transition-state theory on HSE06-D3(BJ)//r2SCAN+rVV10 predicts that the reaction [C2H4S2]H* + HfCl4 → [C2H4S2]HfCl3* + HCl at a full inhibitor layer of 1,2-ethanedithiol (bound by ethanedithiol + OH* → C2H5S2* + H2O; 3.3 per nm²), less one molecule per cell, on OH-terminated amorphous HfO<sub>2</sub> (6.7 OH nm⁻²) (10 Pa gas pressure, 1.19 nm² cell) (remark: not checked against measurements; one patch of a glass that a learned potential made; with estimated vibrations) has a log10[k(250 °C)/s⁻¹] for the adsorbed precursor state reacting of 1.2.